RbAg₂AsO₄ [I-42m] by DFT-r2SCAN -> m*_DOS (electrons) 0.32 mₑ, effective density of states in the conduction band at 300 K 4.6e+18 cm^-3, energy distance from the lowest conduction band to the next 4.46 eV, hole effective mass m_h* 1.4 mₑ, valence-band density-of-states effective mass 1.4 mₑ, effective density of states in the valence band at 300 K 4.2e+19 cm^-3
LiTiNiAl [F-43m] by DFT-r2SCAN -> m*_DOS (electrons) 5.7 mₑ, effective density of states in the conduction band at 300 K 3.4e+20 cm^-3, energy distance from the lowest conduction band to the next 0.55 eV, hole effective mass m_h* 1.3 mₑ, valence-band density-of-states effective mass 7.8 mₑ, effective density of states in the valence band at 300 K 5.5e+20 cm^-3
Fe2PdCl8 [C2/m] by r2SCAN+U+rVV10 -> m*_DOS (electrons) 15 mₑ, effective density of states in the conduction band at 300 K 1.5e+21 cm^-3, gap to the next-higher conduction band in the same spin channel 0.06 eV, hole effective mass m_h* 36 mₑ, valence-band density-of-states effective mass 18 mₑ, effective density of states in the valence band at 300 K 1.9e+21 cm^-3
AmTaF₇ [P2₁/m] by DFT-r2SCAN -> m*_DOS (electrons) 7.8 mₑ, effective density of states in the conduction band at 300 K 5.4e+20 cm^-3, gap to the next-higher conduction band in the same spin channel 0.00 eV, opposite-spin CB edge relative to the overall CB minimum 0.25 eV, valence-band density-of-states effective mass 29 mₑ, effective density of states in the valence band at 300 K 3.9e+21 cm^-3
phosphorus [C2/m] by r2SCAN+rVV10 -> m*_DOS (electrons) 0.79 mₑ, effective density of states in the conduction band at 300 K 1.8e+19 cm^-3, energy distance from the lowest conduction band to the next 0.58 eV, hole effective mass m_h* 1.7 mₑ, valence-band density-of-states effective mass 3.7 mₑ, effective density of states in the valence band at 300 K 1.8e+20 cm^-3 [measured: P (black phosphorus, orthorhombic, Cmce): hole mass 0.238 m_e (single crystal, cyclotron mass in the a-c plane, field along b)]
CsRb2UCl6 [P21/c] by r2SCAN+U -> m*_DOS (electrons) 0.34 mₑ, effective density of states in the conduction band at 300 K 5e+18 cm^-3, gap to the next-higher conduction band in the same spin channel 0.19 eV, opposite-spin CB edge relative to the overall CB minimum 0.06 eV, valence-band density-of-states effective mass 32 mₑ, effective density of states in the valence band at 300 K 4.6e+21 cm^-3
Cu2SiTe2Se [Cmc21] by DFT-r2SCAN -> m*_DOS (electrons) 1.2 mₑ, effective density of states in the conduction band at 300 K 3.3e+19 cm^-3, energy distance from the lowest conduction band to the next 0.39 eV, hole effective mass m_h* 0.63 mₑ, valence-band density-of-states effective mass 0.96 mₑ, effective density of states in the valence band at 300 K 2.4e+19 cm^-3
C₁₀H₁₂Br₂CuN₄O₂ [P-1] by r2SCAN+rVV10 -> m*_DOS (electrons) 16 mₑ, effective density of states in the conduction band at 300 K 1.6e+21 cm^-3, gap to the next-higher conduction band in the same spin channel 1.05 eV, hole effective mass m_h* 3.8 mₑ, valence-band density-of-states effective mass 4.1 mₑ, effective density of states in the valence band at 300 K 2.1e+20 cm^-3
GaHCl₂ [C2/c] by r2SCAN+rVV10 -> m*_DOS (electrons) 3.1 mₑ, effective density of states in the conduction band at 300 K 1.4e+20 cm^-3, energy distance from the lowest conduction band to the next 0.03 eV, hole effective mass m_h* 5.4 mₑ, valence-band density-of-states effective mass 8.7 mₑ, effective density of states in the valence band at 300 K 6.4e+20 cm^-3
Cs₂RbNpO₅ [Immm] by DFT-r2SCAN -> m*_DOS (electrons) 40 mₑ, effective density of states in the conduction band at 300 K 6.4e+21 cm^-3, energy distance from the lowest conduction band to the next 0.62 eV, hole effective mass m_h* 2.8 mₑ, valence-band density-of-states effective mass 4.4 mₑ, effective density of states in the valence band at 300 K 2.3e+20 cm^-3
Y₃CrS₆ [Pnnm] by DFT-r2SCAN -> m*_DOS (electrons) 0.31 mₑ, effective density of states in the conduction band at 300 K 4.4e+18 cm^-3, gap to the next-higher conduction band in the same spin channel 0.22 eV, opposite-spin CB edge relative to the overall CB minimum 0.34 eV, hole effective mass m_h* 0.78 mₑ, valence-band density-of-states effective mass 0.67 mₑ
KPa(AsO₄)₂ [P-3m1] by DFT-r2SCAN -> m*_DOS (electrons) 21 mₑ, effective density of states in the conduction band at 300 K 2.4e+21 cm^-3, energy distance from the lowest conduction band to the next 0.31 eV, hole effective mass m_h* 5.6 mₑ, valence-band density-of-states effective mass 15 mₑ, effective density of states in the valence band at 300 K 1.4e+21 cm^-3
SrPbSn₂Se₄ [P2/m] by r2SCAN+rVV10 -> m*_DOS (electrons) 0.24 mₑ, effective density of states in the conduction band at 300 K 2.9e+18 cm^-3, energy distance from the lowest conduction band to the next 0.21 eV, hole effective mass m_h* 0.10 mₑ, valence-band density-of-states effective mass 0.14 mₑ, effective density of states in the valence band at 300 K 1.3e+18 cm^-3
Sr₃BiMn₂Ti₂O₁₂ [C2/m] by r2SCAN+U -> m*_DOS (electrons) 5.0 mₑ, effective density of states in the conduction band at 300 K 2.8e+20 cm^-3, gap to the next-higher conduction band in the same spin channel 0.01 eV, hole effective mass m_h* 1.2 mₑ, valence-band density-of-states effective mass 3.7 mₑ, effective density of states in the valence band at 300 K 1.8e+20 cm^-3
tetragonal WO3 [P4/ncc] by DFT-r2SCAN -> m*_DOS (electrons) 1.5 mₑ, effective density of states in the conduction band at 300 K 4.6e+19 cm^-3, energy distance from the lowest conduction band to the next 0.00 eV, hole effective mass m_h* 2.5 mₑ, valence-band density-of-states effective mass 12 mₑ, effective density of states in the valence band at 300 K 1e+21 cm^-3
Nd₂USe₅ [Pnma] by r2SCAN+rVV10 -> m*_DOS (electrons) 1.2 mₑ, effective density of states in the conduction band at 300 K 3.1e+19 cm^-3, gap to the next-higher conduction band in the same spin channel 0.29 eV, hole effective mass m_h* 1.8 mₑ, valence-band density-of-states effective mass 2.7 mₑ, effective density of states in the valence band at 300 K 1.1e+20 cm^-3
TaFeAs [F-43m] by DFT-r2SCAN -> m*_DOS (electrons) 0.74 mₑ, effective density of states in the conduction band at 300 K 1.6e+19 cm^-3, energy distance from the lowest conduction band to the next 0.37 eV, hole effective mass m_h* 0.94 mₑ, valence-band density-of-states effective mass 3.8 mₑ, effective density of states in the valence band at 300 K 1.9e+20 cm^-3
C₂₀H₂₀Cl₄CuN₁₄ [P-1] by r2SCAN+rVV10 -> m*_DOS (electrons) 11 mₑ, effective density of states in the conduction band at 300 K 9e+20 cm^-3, gap to the next-higher conduction band in the same spin channel 0.01 eV, opposite-spin CB edge relative to the overall CB minimum 0.00 eV, hole effective mass m_h* 18 mₑ, valence-band density-of-states effective mass 7.6 mₑ
Cd₂VCl₆ [R-3] by r2SCAN+U+rVV10 -> m*_DOS (electrons) 0.47 mₑ, effective density of states in the conduction band at 300 K 8.1e+18 cm^-3, gap to the next-higher conduction band in the same spin channel 0.62 eV, hole effective mass m_h* 11 mₑ, valence-band density-of-states effective mass 9.4 mₑ, effective density of states in the valence band at 300 K 7.2e+20 cm^-3
C15H12N2O6 [P-1] by r2SCAN+rVV10 -> m*_DOS (electrons) 8.7 mₑ, effective density of states in the conduction band at 300 K 6.4e+20 cm^-3, energy distance from the lowest conduction band to the next 0.01 eV, hole effective mass m_h* 17 mₑ, valence-band density-of-states effective mass 9.6 mₑ, effective density of states in the valence band at 300 K 7.5e+20 cm^-3
KNaCo₂Br₈ [P1] by r2SCAN+U+rVV10 -> m*_DOS (electrons) 8.4 mₑ, effective density of states in the conduction band at 300 K 6.2e+20 cm^-3, gap to the next-higher conduction band in the same spin channel 0.11 eV, hole effective mass m_h* 7.6 mₑ, valence-band density-of-states effective mass 9.7 mₑ, effective density of states in the valence band at 300 K 7.6e+20 cm^-3
orthorhombic SrTcO₃ by DFT-r2SCAN -> m*_DOS (electrons) 2.3 mₑ, effective density of states in the conduction band at 300 K 9e+19 cm^-3, gap to the next-higher conduction band in the same spin channel 0.00 eV, hole effective mass m_h* 2.8 mₑ, valence-band density-of-states effective mass 11 mₑ, effective density of states in the valence band at 300 K 8.5e+20 cm^-3
K₂Li₂PaTe₄ [C2/m] by r2SCAN+rVV10 -> m*_DOS (electrons) 10 mₑ, effective density of states in the conduction band at 300 K 8.2e+20 cm^-3, gap to the next-higher conduction band in the same spin channel 0.08 eV, valence-band density-of-states effective mass 23 mₑ, effective density of states in the valence band at 300 K 2.7e+21 cm^-3, E(VB) − E(VB−1) in the spin channel of the valence-band maximum 0.96 eV
Sr4ScV3O12 [I4/mmm] by r2SCAN+U -> m*_DOS (electrons) 0.82 mₑ, effective density of states in the conduction band at 300 K 1.8e+19 cm^-3, gap to the next-higher conduction band in the same spin channel 0.58 eV, opposite-spin CB edge relative to the overall CB minimum 0.40 eV, hole effective mass m_h* 3.3 mₑ, valence-band density-of-states effective mass 3.7 mₑ